| Compound | System | Functional | Remark | Transition-state energy relative to the separately adsorbed products [eV] |
|---|---|---|---|---|
| C₂H₂* → CHC* + H* on Mo(110) precovered with 10.7 O/nm² | surface cell area 1.12 nm² | rev-vdW-DF2 | this method missed its lab check on clean surfaces' barriers; the layer rearranges into a lower form than its reference; the layer has a lower arrangement that the search missed; the layer rearranges into a higher form than its reference, and a lower one may exist | 0.87 |